Calculated properties

Ra3Zn2Ga (space group C2/c), (010) surface
functional: DFT-r2SCAN
work function: 1.94 eV

Sc5Sb2(010) (space group Cmcm)
functional: BEEF-vdW, on RPBE's structures
BEEF-vdW oxygen adsorption energy E_ads: -1.68 eV